DFT results

- OPb (space group Pnma, No. 62), -2% (100) biaxial strain: rVV10 (remark: without LO-TO splitting) highest Γ-point phonon frequency 470 cm^-1
- CCuIrY2 (space group P4/mmm, No. 123): DFT-HSE06 (remark: without LO-TO splitting) highest Γ-point phonon frequency 856 cm^-1
- orthorhombic NiGe (space group Pnma), +2% uniaxial strain along [001]: DFT-HSE06 (remark: without LO-TO splitting) highest Γ-point phonon frequency 273 cm^-1
- Ir5Re (space group Cmmm, No. 65), -1.5% (001) biaxial strain: DFT-HSE06 (remark: without LO-TO splitting) highest Γ-point phonon frequency 228 cm^-1